First-principles data

## Ni2PtCu3 in R-3m
r2SCAN with spin–orbit coupling results
magnetic anisotropy constant K: 0.79 MJ/m³
magnetic anisotropy energy (MAE): 0.18 meV per magnetic atom
μ₀H_a: 9.1 T
dimensionless magnetic hardness (κ): 4.57
upper limit of the energy product: 9 kJ/m³
spin-only saturation magnetization μ₀M_s: 0.22 T

## CaNi12 in I4/mmm
r2SCAN with spin–orbit coupling results
magnetic anisotropy constant K: 0.37 MJ/m³
magnetic anisotropy energy (MAE): 0.030 meV per magnetic atom
μ₀H_a: 1.6 T
dimensionless magnetic hardness (κ): 1.15
upper limit of the energy product: 69 kJ/m³
spin-only saturation magnetization μ₀M_s: 0.59 T

## Mn3RuN in Pmmm
r2SCAN with spin–orbit coupling results
magnetic anisotropy constant K: 3.83 MJ/m³
magnetic anisotropy energy (MAE): 0.47 meV per magnetic atom

## Y2Ni16Ga in R3m
r2SCAN with spin–orbit coupling results
magnetic anisotropy constant K: 0.52 MJ/m³
magnetic anisotropy energy (MAE): 0.048 meV per magnetic atom
μ₀H_a: 4.0 T
dimensionless magnetic hardness (κ): 2.46
upper limit of the energy product: 21 kJ/m³
spin-only saturation magnetization μ₀M_s: 0.33 T